Mn2Co2NiRhAl2 (P-4m2, tetragonal) by DFT-r2SCAN -> reflectance at a wavelength of 450 nm 46 %, reflectance at a wavelength of 550 nm 52 %, reflectance at a wavelength of 633 nm 50 %, reflectance at a wavelength of 650 nm 50 %
cubanite (CuFe2S3) by r²SCAN shifted to the HSE06 gap -> RI at 589 nm (along a) 3.95, RI at 589 nm (along b) 4.33, refractive index for 589 nm light polarised parallel to the c-axis 4.54
MoRh6Ga (P4/mmm) by DFT-r2SCAN -> Bader partial charge averaged over Mo sites 1.09 e, Bader partial charge averaged over Rh sites -0.29 e, Bader partial charge averaged over Ga sites 0.65 e
SrCa2WO6 (R3, rhombohedral) by DFT-HSE06 -> calculated E_g (direct) 5.14 eV, calculated E_g (with SOC) 4.95 eV, calculated minimum vertical band gap in the presence of SOC 5.00 eV